Calculated properties

HSE06 gives Cu2Hg2Sc2TeS5 (P1) a calculated band gap of 1.53 eV.